DFT results

Task: estimate the r2SCAN+rVV10 result for the reaction B(CH3)3(g) → B(CH3)2* + CH3* (dissociative adsorption) at the two atoms of one dimer (bare Si and bare Si) on otherwise H-covered Si(001)-2×1 (2.36 nm² cell) (remark: its k-points omit Γ, so the gap may be too wide).
Answer: energy of the slab's highest occupied state with respect to vacuum prior to reaction -5.15 eV and vacuum-referenced LUMO level of the slab prior to the reaction -3.99 eV

Q: What does r2SCAN+rVV10 give for the etch step (*O)2SiF2 + HF(g) → (*O)SiF3 + *OH (HF breaking the Si-O back bond) on α-quartz SiO2(0001) with 9.7 F per nm² (1.44 nm² cell) (remark: one edge is a state of the slab's back)?
A: The energy of the highest occupied state of the initial slab, referenced to vacuum is -9.36 eV and the E_LUMO − E_vac of the slab before reaction is -2.79 eV.